compound; symmetry; case; method; computed lowest direct bandgap [eV]; observed
BaSe2; I4/mmm; -; PBE0@PBE; 2.694; -
CdI2-type SnSe2; -; +2% equibiaxial strain in (0001), other strain components zero; HSE06+D3(BJ); 1.180; unstrained SnSe2 (CdI2 type, P-3m1): smallest direct gap = 1.97 eV (single crystal, 77 K, allowed direct transitions, optical absorption edge)
ordered MgGe0.5Si0.5O3; R3; -3.6% (0001) biaxial strain; HSE06@PBE; 7.238; -
rock salt PbSe; -; initially R3m; GW (G₀W₀@PBE); 0.668; smallest direct gap = 0.29 eV (rocksalt, 300 K)